Ta3WSe8 in R-3m by PET-MAD-S 1.6 (machine-learned potential) (remark: doubtful: it includes the strain energy of another functional's geometry) → ΔE<sub>f</sub> -0.8 eV atom⁻¹
RbNaCdTe2 in Cm by MACE-MPA-0 (machine-learned potential) → ΔE<sub>f</sub> -0.8 eV atom⁻¹
Ge1 Li1 Na1 O6 Te1 in R3, No. 146, -1% biaxial strain in the (0001) plane by PET-MAD-S 1.6 (machine-learned potential) → E<sub>strained</sub> − E<sub>unstrained</sub> 2.522 meV/atom, ⟨σ<sub>∥</sub>⟩ (tension positive) -3.546 GPa
Al7 As3 N1 P3 in R3m, No. 160 by optB88-vdW → calculated minimum direct band gap 0.273 eV
Co1 Ge1 Mn2 in P4/mmm, No. 123, +3% biaxial strain in the (001) plane by DFT-PBEsol → relative change in the (001) interplanar spacing -3.061 %
Sb2 Se2 Te1 in R-3m, No. 166 by vdW-DF-cx → calculated minimum direct band gap 0.515 eV
N1 O2 Sr1 Ta1 in Ima2, No. 46 by DFT-HSE06 → ΔE<sub>f</sub> -2.5 eV atom⁻¹
Hg2 Mg1 S3 in Cm, No. 8, Cm order by DFT-PBEsol → hole effective mass m<sub>h</sub>* harmonically averaged over directions 0.181 m_e, ω<sub>max</sub>(Γ) of the simulation cell 338.5 cm⁻¹, median of the optical transition energies 4.098 eV, configurational energy (Cc ordering taken as zero) 1.096 meV/atom
In2Ga2PSb3 in P-4m2 by r²SCANh → calculated band gap 0.6 eV
BiInS3 in Cmc21 by r²SCAN+D3(BJ) → density ρ 5.228 g/cm³, nearest-neighbor distance averaged over all atoms 2.524 Å, length of lattice vector a 4.059 Å, b-axis length 20.06 Å, c 6.554 Å, mean bond length between the Bi site and its 6 nearest neighbours 2.818 Å
H1 Li2 P1 Sr1 in Cmcm, No. 63 by DFT-PBEsol → effective mass of electrons 0.77 m_e
Ba6 O8 Ti1 in Fm-3m, No. 225 by SevenNet-l3i5 (machine-learned potential) → ΔE<sub>f</sub> -2.6 eV atom⁻¹
α-Li<sub>3</sub>N, -1% biaxial strain in the (0001) plane by DFT-r2SCAN → length of lattice vector a 3.573 Å, c 3.859 Å, density ρ 1.355 g/cm³, nearest-neighbor distance averaged over all atoms 1.996 Å, minimum distance from Li to its nearest neighbors 1.930 Å, longest Li bond length in the first coordination shell 2.063 Å; vs experimental value: unstrained Li3N (P6/mmm): a = 3.66, c = 3.89 Å, density 1.27 g/cm³
Ni3 Pd8 Pt1 in P1, No. 1, +1.6% uniaxial strain along [100] by optPBE-vdW → density of states within about 0.4 eV of the Fermi energy 1.595 states/eV per atom, spin polarization ratio near the Fermi energy -39.81 %, maximum site-projected spin moment 0.881 μ_B
Y5Ti3N8 in R-3m, +1.6% uniaxial strain along [1-100], other dimensions held by HISS → calculated band gap 0.0 eV
NbB4 in Immm by N12 → density of states within about 0.2 eV of the Fermi energy 0.272 states/eV per atom